Simulation summary

Calculations on an ordered monolayer of the phosphonic acid C18H39O3P (R-PO(OH)2 → RPO3H* + H*, R = octadecyl, H* on a surface anion) on bare GaN(10-10) (2.43 molecules per nm², 2 per cell) with BEEF-vdW on rev-vdW-DF2 geometries (remark: this kind of calculation missed its lab check; such changes were mostly too negative; protons moved, so the layer isn't quite the equation's product) yield a work function shift ΔΦ on coating (vacuum-level step, excluding band bending) of 0.83 eV.
Calculations on an ordered monolayer of the aminosilane C15H36N2Si (O-H* + R-SiMe2(NMe2) → O-SiMe2R* + HNMe2, R = 11-aminoundecyl) on hydroxylated (0001) surface of α-quartz SiO2 (geminal silanols, 9.7 OH/nm²) (3.25 molecules per nm², 2 per cell) with r²SCAN+rVV10 on rev-vdW-DF2 geometries (remark: this kind of calculation missed its lab check; such changes were mostly too negative) yield a work function shift ΔΦ on coating (vacuum-level step, excluding band bending) of -0.93 eV.
Calculations on an ordered monolayer of C6H6O (R-OH → RO* + H*, R = phenyl, H* on a surface anion) on bare α-Al2O3(1-102) (2.74 molecules per nm², 2 per cell) with rev-vdW-DF2 (remark: this kind of calculation missed its lab check; such changes were mostly too negative) yield a work function shift ΔΦ on coating (vacuum-level step, excluding band bending) of -0.39 eV.
With BEEF-vdW on rev-vdW-DF2 geometries, we obtain for an ordered monolayer of the carboxylic acid C11H5F17O2 (R-COOH → RCOO* + ½ H2, R = 1H,1H,2H,2H-perfluorodecyl) on bare Al(111) (2.42 molecules per nm², 1 per cell) (remark: this kind of calculation missed its lab check; such changes were mostly too negative; a thicker slab binds a little more weakly) a work function change upon coating of -0.62 eV.
With optB88-vdW on rev-vdW-DF2 geometries, we obtain for an ordered monolayer of the thiol C8H18S (R-SH → RS* + ½ H2, R = octyl) on bare W(110) (3.54 molecules per nm², 1 per cell) (remark: this kind of calculation missed its lab check; such changes were mostly too negative; noisy by about 0.05 eV) a work function change upon coating of -1.78 eV.
With BEEF-vdW on rev-vdW-DF2 geometries, we obtain for an ordered monolayer of the sulfonic acid C12H26O3S (R-SO3H → RSO3* + ½ H2, R = dodecyl) on unfunctionalized NiAl(110) (4.33 molecules per nm², 1 per cell) (remark: this kind of calculation missed its lab check; such changes were mostly too negative) a work function change upon coating of -1.33 eV.
With rev-vdW-DF2, we obtain for an ordered monolayer of the carboxylic acid C19H38O2 (R-COOH → RCOO* + ½ H2, R = octadecyl) on bare tetragonal W2N(001), of the β-Mo2N type (3.64 molecules per nm², 2 per cell) (remark: this kind of calculation missed its lab check; such changes were mostly too negative) a work function change upon coating of -1.25 eV.
Calculations on an ordered monolayer of the alcohol C4H10O (R-OH → RO* + H*, R = butyl, H* on a surface anion) on bare β-Ga2O3(010) (4.37 molecules per nm², 3 per cell) with BEEF-vdW on rev-vdW-DF2 geometries (remark: this kind of calculation missed its lab check; such changes were mostly too negative; includes a rearrangement of the surface) yield a work function shift ΔΦ on coating (vacuum-level step, excluding band bending) of -1.21 eV.
With optB88-vdW on rev-vdW-DF2 geometries, we obtain for an ordered monolayer of the phosphonic acid C18H39O3P (R-PO(OH)2 → RPO3H* + ½ H2, R = octadecyl) on adsorbate-free Pt(111) surface (3.75 molecules per nm², 1 per cell) (remark: this kind of calculation missed its lab check; such changes were mostly too negative; noisy by about 0.05 eV) a work function change upon coating of -1.74 eV.
With BEEF-vdW on rev-vdW-DF2 geometries, we obtain for an ordered monolayer of the phosphonic acid C18H39O3P (R-PO(OH)2 → RPO3* + H2, R = octadecyl) on adsorbate-free Rh(111) surface (4.6 molecules per nm², 2 per cell) (remark: this kind of calculation missed its lab check; such changes were mostly too negative) a work function change upon coating of -0.88 eV.
With BEEF-vdW on rev-vdW-DF2 geometries, we obtain for an ordered monolayer of the amine C12H27N (R-NH2 → RNH2*, R = dodecyl) on adsorbate-free Au(111) surface (4.58 molecules per nm², 1 per cell) (remark: this kind of calculation missed its lab check; such changes were mostly too negative; without the herringbone reconstruction) a work function change upon coating of -2.67 eV.
Calculations on an ordered monolayer of the alkyne C8H6 (R-C≡CH → RCC* + ½ H2, R = phenyl) on adsorbate-free Ag(111) surface (4.63 molecules per nm², 2 per cell) with BEEF-vdW on rev-vdW-DF2 geometries (remark: this kind of calculation missed its lab check; such changes were mostly too negative) yield a work function change upon coating of -1.32 eV.